a-SiCN:H with 39 at.% H (modeled as Si36N22C28H54), reaction Si-H + HBr → Si-Br + H2 of one molecule with one Si-H bond, at one 1.5 Å bond picked as typical, with the attacked Si bonded to 1 H, 1 N and 2 C, and the leaving H to 1 Si, before the molecule comes / r²SCAN+rVV10 (remark: the glass is a bond-switching model) / Bader charge of the attacked Si 2.77 e / Bader charge of the leaving H -0.67 e
amorphous organosilicate dielectric (SiCOH) averaging 0.67 methyl groups per silicon atom (simulated as Si27C18O45H54), reaction Si-O + NH3 → Si-NH2 + H-O of one molecule with one Si-O bond, at one 1.63 Å bond picked for a low product, with the attacked Si bonded to 3 O and 1 C, and the leaving O to 2 Si at an angle of 138° to the bond, at the transition state / r²SCAN+rVV10 (remark: the glass is a bond-switching model) / Bader charge of the attacked Si 3.12 e / Bader charge of the leaving O -1.56 e / Bader charge of the molecule's N -1.51 e / Bader charge of the transferred H 0.57 e
normal-density amorphous SiO2 generated by bond switching, reaction Si-O + HF → Si-F + H-O of one molecule with one Si-O bond, at one 1.63 Å bond picked as typical, with the attacked Si bonded to 4 O, and the leaving O to 2 Si at an angle of 130° to the bond, at the transition state / r²SCAN+rVV10 (remark: the glass is a bond-switching model) / Bader charge of the attacked Si 3.27 e / Bader charge of the leaving O -1.56 e / Bader charge of the molecule's F -0.79 e / Bader charge of the transferred H 0.70 e
a-SiC:H (42 at.% H, Si40C44H60), reaction Si-Si + NH3 → Si-NH2 + H-Si of one molecule with one Si-Si bond, at one 2.39 Å bond picked for a low product, with the attacked Si bonded to 1 H, 2 C and 1 Si, and the leaving Si to 2 C and 2 Si at angles of 95°, 115° and 130° to the bond, before the molecule comes / r²SCAN+rVV10 (remark: the glass is a bond-switching model) / Bader charge of the attacked Si 2.00 e / Bader charge of the leaving Si 1.65 e
OSG (SiCOH) with one methyl group per three Si atoms (modeled as Si30C10O55H30), reaction Si-O + HCl → Si-Cl + H-O of one molecule with one Si-O bond, at one 1.62 Å bond picked for a low transition state, with the attacked Si bonded to 4 O, and the leaving O to 2 Si at an angle of 122° to the bond, with the molecule beside it, before it reacts / r²SCAN+rVV10 (remark: the glass is a bond-switching model) / Bader charge of the attacked Si 3.25 e / Bader charge of the leaving O -1.62 e / Bader charge of the molecule's Cl -0.36 e / Bader charge of the transferred H 0.34 e
Si40O40N18C10H14 model of amorphous SiOCN with 11 at.% hydrogen, reaction Si-O + NH3 → Si-NH2 + H-O of one molecule with one Si-O bond, at one 1.68 Å bond picked for a low transition state, with the attacked Si bonded to 2 O, 1 N and 1 C, and the leaving O to 2 Si at an angle of 153° to the bond, before the molecule comes / r²SCAN+rVV10 (remark: the glass is a bond-switching model) / Bader charge of the attacked Si 3.04 e / Bader charge of the leaving O -1.63 e
amorphous fluorinated silicon oxide (SiOF) with 7 at.% fluorine (simulation cell Si36F8O68), reaction Si-F + HCl → Si-Cl + HF of one molecule with one Si-F bond, at one 1.58 Å bond picked as typical, with the attacked Si bonded to F at 1.58, O at 1.60, O at 1.60 and O at 1.62 Å, and the leaving F to 1 Si, in the product / r²SCAN+rVV10 (remark: the glass is a bond-switching model) / Bader charge of the attacked Si 3.20 e / Bader charge of the molecule's Cl -0.75 e
amorphous SiO2 with one OH group to six Si (modelled as Si36O75H6), reaction Si-OH + NH3 → Si-NH2 + H2O of one molecule with one Si-OH bond, at one 1.61 Å bond picked as typical, with the attacked Si bonded to 4 O, and the leaving O to 1 H and 1 Si at an angle of 125° to the bond, with the molecule beside it, before it reacts / r²SCAN+rVV10 (remark: the glass is a bond-switching model) / Bader charge of the attacked Si 3.26 e / Bader charge of the leaving O -1.43 e / Bader charge of the molecule's N -1.32 e / Bader charge of the transferred H 0.46 e
OSG (SiCOH) with a Si-CH2-Si to Si-O-Si ratio of 1:3 (Si32C16O48H32 cell), reaction Si-O + HF → Si-F + H-O of one molecule with one Si-O bond, at one 1.63 Å bond picked for a low transition state, with the attacked Si bonded to 3 O and 1 C, and the leaving O to 2 Si at an angle of 138° to the bond, before the molecule comes / r²SCAN+rVV10 (remark: the glass is a bond-switching model) / Bader charge of the attacked Si 3.14 e / Bader charge of the leaving O -1.64 e